the Ag-Cu compound Ag5Cu2 [I4/mmm, no. 139] was studied in EAM (force field) (remark: without LO-TO splitting), where its highest phonon wavenumber at q = 0 (without LO–TO splitting) equals 213 cm⁻¹.
Within MACE-MPA-0 (machine-learned potential), the (010) surface plane of scandium nickel silicide Sc2Ni2Si [C2/c, no. 15] (film 7.5 angstroms in thickness) is found to have a surface energy per unit area of 1.58 J/m².
Cr5Ge3C [P63/mcm, no. 193] was studied in DFT (PBEsol), where its density of states within about 0.4 eV of the Fermi energy equals 0.956 states/eV per atom, its spin polarisation near the Fermi level equals -0.22 %, its Hill shear modulus equals 109.3 GPa, its isotropic Young's modulus in the Voigt–Reuss–Hill (VRH) scheme equals 277.8 GPa, its single-crystal elastic constant C11 equals 361.8 GPa and its single-crystal elastic constant C12 equals 143.1 GPa.
Ge substituting for As (4-fold site) in CdAs4 [P21/c] (1 in 24) was studied in HSE06 hybrid DFT, where its density of states within about 0.4 eV of the Fermi energy equals 0.119 states/eV per atom.
The (10-10) surface of Ti2FeAl3 [P63/mmc] (4.4 Å film) was studied in PBEsol+SOC, where its computed Eg equals 0.00 eV.
Within HSE06 hybrid DFT, a neutral As interstitial in Pb4AsI5 [P-1, no. 2] (relative to the pure elements, supercell of 30 atoms) (remark: doubtful: it includes the strain energy of another functional's geometry) is found to have an E_f of 1.32 eV.
Within r2SCAN meta-GGA, Cd substituting for Zn (next to 1 Rh, 9 Ti and 4 Zn) in Ti3RhZn2 [P4mm] (1 in 8) is found to have a density of states within about 0.4 eV of the Fermi energy of 0.687 states/eV per atom.
Within r2SCAN meta-GGA, the Np-Ta-Rh compound Np2TaRh9 [P-3m1, no. 164] (remark: doubtful) is found to have an average volume per atom of 15.6 Å^3/atom.
Ta substituting for Lu in scheelite-type LuVO4 [I41/a] (1 in 4) was studied in LDA+U, where its net spin magnetisation per cell equals 2 μB and its largest local magnetic moment (spin contribution) equals 0.964 μB.
Within r2SCAN meta-GGA, the Ti-Co compound TiCo [Pm-3m, no. 221] is found to have a density of states within about 0.4 eV of the Fermi energy of 0.648 states/eV per atom, a spin polarisation near the Fermi level of 63.27 % and a largest local magnetic moment (spin contribution) of 1.285 μB.
Within HISS, the (100) surface plane of magnesium cadmium sulfide MgCdS2 [P-4m2, no. 115] (film 18.3 angstroms in thickness) is found to have an ionization energy of 7.09 eV.
Zr6CN2 [P-31m, no. 162] was studied in DFT (PBEsol), where its density of states within about 0.2 eV of the Fermi energy equals 1.010 states/eV per atom.